Computed values

Compound  Space group  Case  Method  Remark  Result
Sc2AuAl3  R-3m  neutral Au-on-Sc antisite, 24-atom cell  DFT (r2SCAN)  -  average outward displacement of the defect's nearest neighbors 0.004 angstrom; maximum change in position of a host atom 0.188 angstrom
Ca2Pd3AuGa4  P-4m2, tetragonal  point defect Pd_Ga (q = 0) (site 3 of 3), simulation box of 30 atoms  DFT (r2SCAN)  -  average outward displacement of the defect's nearest neighbors 0.066 angstrom; maximum change in position of a host atom 0.543 angstrom
Cu2Al3  P-3m1, trigonal  (11-20) slab, d_slab = 6.1 Å  DFT (PBEsol)  doubtful  density of electronic states g(E) within roughly 0.2 eV on either side of the Fermi level 0.250 states/eV per atom
BaRh2GaAs  I4mm, tetragonal  point defect Sn_Ga, 1 in every 5 substituted  DFT (PBEsol)  -  density of electronic states g(E) within roughly 0.4 eV on either side of the Fermi level 0.413 states/eV per atom